Computed values

Formula  Space group  Theory  Position of the reflectivity dip [nm]  Reflectance R(λ_dip) [%]
Y3CuAl5  P-62m  r²SCAN  390  51
SrPdCuSb2  I-4m2  r²SCAN  560  44
Mn2CoNi  P4/mmm  r²SCAN  530  46
Ba2IrCu  Amm2  r²SCAN  650  40